Calculated properties

Formula & Symmetry & Method & Volume-normalised absorption cross-section of a small spherical particle in water over 400–700 nm [μm²/μm³] & Volume-normalised absorption cross-section of a small spherical particle in water over 700–1350 nm [μm²/μm³] \\
\hline
KIrP & P4/nmm & r²SCAN+rVV10 & 16 & 14 \\